DFT results

With DFT (PBEsol), we obtain for the band of the antisymmetric deformation of CH3 bonded to N (12 modes per cell) at the reacting site after the step O-H* + HfCp(NMe2)3 → O-Hf(NMe2)3* + CpH on OH-terminated α-cristobalite SiO2(101) with 4.9 single Si-OH groups per nm² (1.6 nm² cell) (remark: not checked against measurements; the product may have lower forms) an infrared band strength per cell for out-of-plane polarisation of 31 km/mol. With r2SCAN on HSE06 geometries, we obtain for Sn on Hf's site next to Y on Hf's site in monoclinic HfO2 [P21/c] (charge 0, spin 1/2, about C1 symmetry, nucleus: O with 3 Hf at 2.04 to 2.13 Å, 2.77 Å from the atom with the most spin) (remark: in a test radical the isotropic part was over 25% off the all-electron value) an a_iso(¹⁷O) of -4.96 MHz and an axial component of the ¹⁷O hyperfine tensor, (A∥ − A_iso)/2 of -5.20 MHz.